Simulation summary

CuS3ScSr in Cmcm, absolute temperature 300 K / r²SCAN / lattice thermal conductivity 2.8 W/m-K / κ_L (isotopically pure) 2.8 W/m-K / lattice thermal conductivity at a crystallite size of 100 nm 2.1 W/m-K / lattice contribution to the thermal diffusivity 1.5 mm²/s / ρc_v 1.90 MJ/(m³ K) / heat-capacity-weighted anharmonic phonon linewidth as a percentage of frequency 2.5
CuO14P4Ru2 in P-1, absolute temperature 600 K / r²SCAN / lattice thermal conductivity along the a axis 2.4 W/m-K / lattice thermal conductivity along the b axis 2.4 W/m-K / κ_L along c 1.8 W/m-K